According to transition-state theory on r2SCAN+rVV10, tetraisopropoxohafnium adsorbed on a full inhibitor layer of bis(dimethylamino)dimethylsilane (bound by SiMe2(NMe2)2 + H* → SiC4H12N* + C2H7N; 2.1 per nm²), less one molecule per cell, on non-crystalline SiO2 with 4.1 surface OH groups per square nanometer (at a gas pressure of 10 Pa, in a 1.45 nm² simulation cell) (remark: not checked against measurements; crowded by its periodic images; one patch of a glass that a learned potential made; the reference layer relaxed to a lower form; the slab has a lower form; with estimated vibrations) has a log10 of the equilibrium fractional coverage by the intact molecule at 250 °C, ignoring reactions of -6.0.
At the DFT (r2SCAN) level, an O atom (bonded to 1 In, 1 Ga and 1 Zn; 2.89 Å from the defect) at interstitial H (charge -1; as H on metal; nearest metals Ga at 1.7 Å, Zn at 1.8 Å, Ga at 3.1 Å, In at 3.4 Å and In at 3.5 Å) in amorphous InGaZnO4 of low density (4.75 g/cm³) (remark: such values missed their lab check; a learned potential made the glass; usually not the lowest form at this charge) shows an oxygen-17 quadrupolar coupling C_Q of 4.90 MHz and an electric-field-gradient (EFG) asymmetry η of 0.26.